Calculated properties

## ZnCu11Y (space group No. 2), point defect B_i^0, 26-atom cell, from the pure elements
HSE06 results
remark: doubtful: it includes the strain energy of another functional's geometry
E_form: 1.6 eV